Simulation summary

compound & symmetry & method & remark & result \\
\hline
rhombohedral Ag$_2$Cu$_4$Al & R3m, No. 160 & DFT-PBEsol & - & cell volume per atom 13.6 Å³ per atom \\
monoclinic Ca$_2$Bi$_3$ & C2/m, No. 12 & r²SCAN+SOC & doubtful: it includes the strain energy of another functional's geometry & enthalpy of formation -0.70 eV/atom \\